DFT results

- Pt(CH3)Cp adsorbed on Pt(111): rev-vdW-DF2 (remark: an adsorbate's ring lies on the surface, and has nearly left its metal) nearest-neighbour distance from adsorbate Pt to surface Pt 2.52 Å, minimum adsorbate–surface C–Pt distance 2.10 Å, Pt-C bond length of the adsorbed species 2.04 Å, longest C–C bond in the adsorbed species 1.51 Å